First-principles data

| compound | space group | case | theory | remark | result |
|---|---|---|---|---|---|
| GeSi2N4 | I-42d | - | DFT-LDA | doubtful: it includes the strain energy of another functional's geometry | enthalpy of formation -1.0 eV atom⁻¹ |
| orthorhombic Sn2SSe | Pmc21 | 2D sheet, 1 layer | HSE06@PBE | - | theoretical Eg 1.7 eV |
| In3Al2PAs4 | Cm | neutral P-on-As antisite (next to 1 Al and 3 In), 30-atom cell, from the pure elements | rSCAN | doubtful: it includes the strain energy of another functional's geometry | defect formation energy -0.1 eV |
| Zn2SSe | P3m1 | Cu substituting for Zn (next to 3 S and 1 Se), under +3% of biaxial strain in the (0001) plane, 1 in 18 | r2SCAN meta-GGA | doubtful | total magnetic moment per cell 0.979 μ_B; max. atomic spin moment ms 0.341 μ_B |